Calculated properties

When the W-Mo compound W5Mo3 (P2, #3) (at 16 GPa) is calculated with PBE, the DOS near EF (about ±0.2 eV) is 0.498 states/eV per atom. In experiments on unstrained Ni3Fe (phase not stated), the ordered moment is 2.91 μB (for Fe). When the Ni-Fe compound Ni3Fe (Pmmn, #59) (+4.5% shear strain between [100] and [001]) is calculated with PW91, the DOS near EF (about ±0.2 eV) is 0.848 states/eV per atom, the spin polarization P close to the Fermi level is -62.27 % and the largest on-site spin moment is 2.735 Bohr magnetons. As measured, unstrained Er (hcp, P63/mmc) has an ordered moment of 9 μB (for Er, neutron diffraction). We ran r2SCAN+D4 on erbium (Fm-3m, #225) (+1.6% uniaxial strain along [001]) and found that its DOS near EF (about ±0.2 eV) is 7.619 states/eV per atom, its spin polarization P close to the Fermi level is -81.20 % and its largest on-site spin moment is 2.681 Bohr magnetons. We ran LDA on Hf5C2N3 (I4/mmm, #139) (+2.4% uniaxial strain along [001]) and found that its DOS near EF (about ±0.2 eV) is 0.247 states/eV per atom. We ran LDA on the Mn-Zn-Al compound Mn2ZnAl (P4/mmm, #123) (+2.25% shear strain between [110] and [001]) and found that its DOS near EF (about ±0.2 eV) is 0.745 states/eV per atom, its mean Fermi velocity ⟨vF⟩ is 3.515 10⁵ m/s, its spin polarization P close to the Fermi level is -36.18 % and its largest on-site spin moment is 2.343 Bohr magnetons. We ran PBE on Nb2Ti2CN3 (Cmmm, #65) and found that its DOS near EF (about ±0.2 eV) is 0.399 states/eV per atom. When beta-PtAl is calculated with r²SCAN, the DOS near EF (about ±0.2 eV) is 0.314 states/eV per atom, the mean Fermi velocity ⟨vF⟩ is 9.945 10⁵ m/s and the total-energy difference E − E_P213 is 123.3 meV atom⁻¹. When a 2D form of AgGaSSe is calculated with r²SCAN, the DOS near EF (about ±0.2 eV) is 0.665 states/eV per atom. When HfZrTiN3 (P3m1) (+3% biaxial strain in the (0001) plane, other dimensions held) is calculated with PBEsol (remark: doubtful: the k-mesh, or the interpolation on it, may be too coarse), the DOS near EF (about ±0.2 eV) is 0.370 states/eV per atom. When the Au-In compound Au2In (I4/mmm, #139) is calculated with LDA, the DOS near EF (about ±0.2 eV) is 0.334 states/eV per atom. When TlGa2Sb3 (thallium gallium antimonide) (I-4m2, #119) is calculated with PBEsol+D3(BJ), the DOS near EF (about ±0.2 eV) is 0.063 states/eV per atom. We ran PBEsol on WMoN2 (tungsten molybdenum nitride) (P63/mmc, #194) (-1.5% biaxial strain in the (0001) plane) and found that its DOS near EF (about ±0.2 eV) is 0.323 states/eV per atom, its strain energy is 11.31 meV atom⁻¹ and its mean in-plane stress (negative in compression) is -12.55 GPa.